Computed values

Task: estimate the optB88-vdW//r2SCAN+rVV10 result for the reaction MoO2Cl2 → MoO2Cl* + Cl* at a full inhibitor layer of pyridine (bound by pyridine → pyridine*; 2.5 per nm²), less one molecule per cell, on clean Ru(0001) (lateral cell area: 1.57 nm²) (remark: not checked against measurements).
Answer: energy of the adsorbed products relative to the separated reactants -3.54 eV